compound  case  functional  remark  result
the gas-phase reaction MoO2Cl2 + NH3 → MoO2Cl(NH2) + HCl  -  CCSD(T)//PBE0-D3(BJ)  not checked against measurements  reaction enthalpy change, ΔH_rxn (298 K) 40.1 kJ/mol
the gas-phase reaction Si(NHiPr)(OMe)3 → Si(NH2)(OMe)3 + propene  -  CCSD(T)//PBE0-D3(BJ)  not checked against measurements  reaction enthalpy change, ΔH_rxn (298 K) 66.2 kJ/mol
gas-phase reaction WF6 + SiH(OSiH3)3 → WHF5 + SiF(OSiH3)3  second reactant: a molecular model of a hydride; surface modeled: silica  PW6B95-D3(BJ)//ωB97X-D3(BJ)  not checked against measurements  enthalpy change from reactants to products at 298 K 16.2 kJ/mol
gas-phase reaction ScBr3 + H2O → ScBr2(OH) + HBr  -  ωB97M(2)//PBE0-D3(BJ)  not checked against measurements  reaction enthalpy change, ΔH_rxn (298 K) 25.2 kJ/mol
gas-phase reaction RuH2(CO)4 + NH3 → RuH(NH2)(CO)4 + H2  -  CCSD(T)//PBE0-D3(BJ)  not checked against measurements  reaction enthalpy change, ΔH_rxn (298 K) 92.8 kJ/mol
gas-phase reaction SiMe3(NHSiMe3) + HF → SiMe2F(NHSiMe3) + CH4  -  r²SCAN-D4//PBE0-D3(BJ)  -  reaction enthalpy change, ΔH_rxn (298 K) -166.8 kJ/mol
gas-phase reaction SiH3(NHMe) → SiH2 + MeNH2  -  ωB97M-V//PBE0-D3(BJ)  not checked against measurements  reaction enthalpy change, ΔH_rxn (298 K) 269.4 kJ/mol; reaction Gibbs free energy at 298 K and 1 bar 227 kJ/mol; reaction Gibbs free energy at 500 K and 1 bar 198 kJ/mol; reaction Gibbs free energy at 700 K and 1 bar 170 kJ/mol
gas-phase protolysis CuCl + (CH3)3CNH2 → Cu((CH3)3CNH) + HCl  -  ωB97M-V//ωB97X-D3(BJ)  this method missed its lab check on transition metals' reaction enthalpies  enthalpy change from reactants to products at 298 K 140.7 kJ/mol; reaction free energy ΔG at 100 °C and 1 bar 142.2 kJ/mol; reaction free energy ΔG at 200 °C and 1 bar 142.8 kJ/mol; reaction free energy ΔG at 300 °C and 1 bar 143.4 kJ/mol; reaction free energy ΔG at 400 °C and 1 bar 143.9 kJ/mol
gas-phase reaction RuCp(allyl)(CO) + H2 → Ru(allyl)H(CO) + CpH  -  CCSD(T)//PBE0-D3(BJ)  not checked against measurements  reaction enthalpy change, ΔH_rxn (298 K) 254.6 kJ/mol
protonolysis reaction MoF6 + CH3CH(CH3)OH → Mo(CH3CH(CH3)O)F5 + HF in the gas phase  -  r²SCAN-D4//ωB97X-D3(BJ)  the same calculation in ωB97M-V missed its lab check on transition metals' reaction enthalpies  enthalpy change from reactants to products at 298 K -35.8 kJ/mol
gas-phase reaction Mo(acac)3 → Mo(acac)2(CH3) + CH3C(O)CHCO  acac: acetylacetonate  optB88-vdW//PBE0-D3(BJ)  not checked against measurements  molar enthalpy of reaction at 298 K 302.9 kJ/mol
Rh(CH2CHCH2)3 + SiH2Cl2 → Rh(CH2CHCH2)2Cl + SiH2ClCH2CHCH2 (gas-phase ligand exchange)  -  r²SCAN-D4//ωB97X-D3(BJ)  not checked against measurements  enthalpy change from reactants to products at 298 K 43.0 kJ/mol